Simulation summary

1. Mg2Zr3Zn4 (I4/mmm): PBE enthalpy of formation -0.2 eV per atom
2. 2H-YCuO2 (P63/mmc): r2SCAN enthalpy of formation -2.6 eV per atom
3. rock-salt CrN (Fm-3m): r2SCAN enthalpy of formation -0.9 eV per atom; vs lab value: formation enthalpy -29.8 kcal/mol (298 K)
4. ScOI (No. 166): r²SCAN+rVV10 enthalpy of formation -2.7 eV per atom
5. CaNdNi$_2$ (No. 51): r2SCAN enthalpy of formation -0.2 eV per atom
6. NdNiAl$_4$ (No. 63): r2SCAN enthalpy of formation -0.6 eV per atom
7. KAu(IO3)4 (P-1): r2SCAN enthalpy of formation -0.4 eV per atom
8. Bi$_2$ZnTiO$_6$ (No. 107): r²SCAN+D4 enthalpy of formation -2.0 eV per atom
9. CaRu2Be3 (P6/mmm): r2SCAN enthalpy of formation -0.2 eV per atom
10. monoclinic Li2SnO3 (C2/c): r2SCAN enthalpy of formation -2.1 eV per atom
11. BiSF (No. 11): r²SCAN+rVV10 enthalpy of formation -1.4 eV per atom
12. ThCoSi$_3$ (No. 107): r2SCAN enthalpy of formation -0.6 eV per atom